DFT results

[r²SCAN] Cu8Ga (space group I4/mmm): negative of the reaction energy (−ΔEr) with solid S = 1.22 eV per S atom, weight gain in the first step of sulfur uptake = 11.1 %